Simulation summary

crystal  system  method  remark  total EI cross section (50 eV) [Å²]  total EI cross section (70 eV) [Å²]  total EI cross section (100 eV) [Å²]  total EI cross section (200 eV) [Å²]  total EI cross section (500 eV) [Å²]  total EI cross section (1000 eV) [Å²]
gaseous Sn(vinyl)  name: vinyltin  binary-encounter-Bethe (BEB) theory on G0W0 levels//ωB97X-D3(BJ)  not checked against measurements  10.5  10.4  9.52  7.01  3.89  2.31